Calculated properties

Within r²SCAN+rVV10, YK₃Sb₂Te₆ (C2/m, No. 12) is found to have a calculated minimum direct band gap with spin-orbit coupling of 1.68 eV.
Within DFT-HSE06, BaLa2PtTe5 (P4/mbm) is found to have a calculated band-gap energy of 0.67 eV.